HSE predicts that a near-interface Si dangling bond with one Ge and two Si back-bonds under HfO<sub>2</sub>/SiO<sub>2</sub> on Si-strained Si<sub>0.75</sub>Ge<sub>0.25</sub>(001) (0.4 Å into the Si0.75Ge0.25 from interface 1, the upper (001) face of Si0.75Ge0.25 against SiO2, total charge 0, reaction: Si• + NH3 → Si-NH2 + H) (remark: one path at one site in one model; the bonds that change differ from those named; the released atom ends up bonded, not free; not checked against measurements) has a relative energy of the initial state (zero: separated neutral dangling bond and NH<sub>3</sub> gas molecule) of -0.66 eV and a TS energy referenced to the separated reactants, neutral dangling bond and gas-phase NH<sub>3</sub> of 0.90 eV.